First-principles data

| Crystal | Symmetry | Case | Functional | Result |
|---|---|---|---|---|
| trigonal Mg6GaSi2 | No. 164 | spin-orbit: if heavy | r²SCAN | Allen-Dynes logarithmic average frequency ωln (r2SCAN, any SOC correction included) 19.9 meV; λ × mean-squared phonon energy from r2SCAN (SOC correction included, if any) 137 meV² |
| tetragonal Nb2MoSe | No. 129 | spin-orbit: if heavy | r²SCAN | Allen-Dynes logarithmic average frequency ωln (r2SCAN, any SOC correction included) 15.8 meV; clean-limit λL (r2SCAN, SOC-corrected where applicable) 92 nm; clean-limit coherence length (r2SCAN, with any SOC correction) 20 nm; superconducting gap variation across the Fermi surface (r2SCAN, SOC-corrected where applicable) 79 %; λ × mean-squared phonon energy from r2SCAN (SOC correction included, if any) 327 meV² |